When Zn on Ga's site next to Zn on Ga's site in wurtzite GaN in P63mc (charge -1, spin 1/2, about Cs symmetry, nucleus: Ga with 4 N at 1.93 to 1.95 Å, 1.93 Å from the atom with the most spin) is calculated with r2SCAN on HSE06 geometries (remark: the isotropic part lacks core polarization; in a test radical the isotropic part was over 25% off the all-electron value), the gallium-69 contact hyperfine constant is -75.5 MHz and the dipolar hyperfine coupling T(⁶⁹Ga) (A∥ = A$_{iso}$ + 2T) is -1.89 MHz.